a free-standing (001) film of 3 cation layers cut from polar orthorhombic (Pca21) ZrO2, polar axis c, with 1 × (F⁻ added on the positive face and O replaced by F on the negative face) per 27 Å² cell
functional: r2SCAN+rVV10
remark: not checked against measurements
cation Bader charge averaged over cation layer 1 (layer 1 at the positive polar face): 2.65 e
cation Bader charge averaged over cation layer 2 (layer 1 at the positive polar face): 2.68 e
cation Bader charge averaged over cation layer 3 (layer 1 at the positive polar face): 2.66 e

slab model of the tetragonal HfO<sub>2</sub> (110) surface (P42/nmc, free-standing, 6 cation layers), clean surfaces, biaxial strain ε = -1.5%, indices of the 3.6 × 3.6 × 5.2 Å bulk cell
functional: r2SCAN+rVV10
remark: not checked against measurements; it may have no barrier to the lower form; only metastable
mean QTAIM charge of the cations in cation plane 1 from the surface (top and bottom averaged): 2.59 e
mean QTAIM charge of the cations in cation plane 2 from the surface (top and bottom averaged): 2.66 e
mean QTAIM charge of the cations in cation plane 3 from the surface (top and bottom averaged): 2.66 e